LDA gives a neutral gallium vacancy (site 3 of 4) in YZr2Ga9 (P4/mmm) (24 atoms per supercell) a density of states within about 0.4 eV of the Fermi level of 0.344 states/eV per atom.

HSE06 predicts that a neutral Sr vacancy in SrRh4Si3 (P4/mmm) (32-atom cell) has a density of states within about 0.4 eV of the Fermi level of 0.281 states/eV per atom.

optB86b-vdW gives NiAg2Cu2Al5 (Cm) a density of states within about 0.4 eV of the Fermi level of 0.247 states/eV per atom.

PBEsol gives a neutral gold vacancy in AuGa2Se4 (P-42m) (28 atoms per supercell) a density of states within about 0.4 eV of the Fermi level of 0.216 states/eV per atom.

PBEsol predicts that Cu substituting for Ni in Ru3Ni (P-6m2) (1 in 9) has a density of states within about 0.4 eV of the Fermi level of 0.982 states/eV per atom.

HSE06 gives Ta3Pd7Au2 (I4/mmm) a density of states within about 0.4 eV of the Fermi level of 0.364 states/eV per atom.

MGGAC gives nickel-site silver (6-fold site) in HfNiAl (P-62m) (1/9 substitution) a density of states within about 0.4 eV of the Fermi level of 0.396 states/eV per atom.

LDA gives neutral hafnium on the indium site (next to 4 Hf, 2 In and 6 Ti) in Hf2Ti4In3 (C2/m) (27 atoms per supercell) a density of states within about 0.4 eV of the Fermi level of 1.107 states/eV per atom.

mBEEF predicts that neutral titanium on the tungsten site in TiW2 (Fd-3m) (24 atoms per supercell) has a density of states within about 0.4 eV of the Fermi level of 0.617 states/eV per atom.

r²SCAN-L gives Sr2Ir4InGe3 (C222) a density of states within about 0.4 eV of the Fermi level of 0.442 states/eV per atom.

r2SCAN gives neutral gallium on the iridium site in HfIrGa5 (P4/mmm) (28 atoms per supercell) a density of states within about 0.4 eV of the Fermi level of 0.314 states/eV per atom.

r²SCAN+SOC gives antimony-site silicon in PdPt2Sb2 (R-3m) (1/14 substitution) a density of states within about 0.4 eV of the Fermi level of 0.380 states/eV per atom.

HSE06 gives Ti substituting for V in Ta2Nb3VC3 (P3m1) (1 in 4) a density of states within about 0.4 eV of the Fermi level of 0.240 states/eV per atom.

r²SCAN+SOC predicts that palladium-site silicon (site 2 of 2) in TiAl3-type Pd3In (I4/mmm) (1/24 substitution) has a density of states within about 0.4 eV of the Fermi level of 0.400 states/eV per atom.

PBEsol gives Ir3PtCu4 (C2/m) a density of states within about 0.4 eV of the Fermi level of 1.101 states/eV per atom, a shear modulus (Hill average) of 83.54 GPa, a Young's modulus (Hill average) of 226.0 GPa and a Poisson's ratio (Hill average) of 0.353.

rMS-RPBEl predicts that Hf7Nb13MoW7C21 (R3) has a density of states within about 0.4 eV of the Fermi level of 0.331 states/eV per atom.

PBEsol gives a neutral Mn-on-Al antisite in V3Mn2Al2 (R-3m) (28-atom cell) a density of states within about 0.4 eV of the Fermi level of 0.812 states/eV per atom, a spin polarisation near the Fermi level of -8.77 %, a net spin moment of the cell of 1.408 μB and a largest spin moment on one atom of 0.963 μB.

HISS predicts that TiMoS2Se2 (Pm) has a density of states within about 0.4 eV of the Fermi level of 0.051 states/eV per atom.

HSE06 predicts that neutral vanadium on the zinc site in VZn2Ga (P4/mmm) (32 atoms per supercell) has a density of states within about 0.4 eV of the Fermi level of 0.244 states/eV per atom.

r2SCAN gives the neutral nitrogen interstitial in Ta3MoS6Se2 (Imm2) (24 atoms per supercell) a density of states within about 0.4 eV of the Fermi level of 0.310 states/eV per atom.

HSEsol predicts that a neutral Ti-on-Ag antisite in ZrTi2AgN (P4/mmm) (30-atom cell) has a density of states within about 0.4 eV of the Fermi level of 0.490 states/eV per atom.

PBEsol gives germanium-site indium in Sr2Cu3Ga4Ge (P-4m2) (1/4 substitution) a density of states within about 0.4 eV of the Fermi level of 0.398 states/eV per atom.

r2SCAN predicts that ZrTiNi2Ge4 (P4mm) has a density of states within about 0.4 eV of the Fermi level of 0.655 states/eV per atom.

WC predicts that Nb2WMoSi8 (Cmm2) has a density of states within about 0.4 eV of the Fermi level of 0.266 states/eV per atom.